Computed values

At the DFT-HSE06 level, V₇TaSr₃₂N₃₂ (space group P1) shows a calculated band gap of 0.58 eV.